Within r²SCAN+rVV10, CaMnSiCO6 (R3) is found to have a volume per atom of 12 Å3/atom.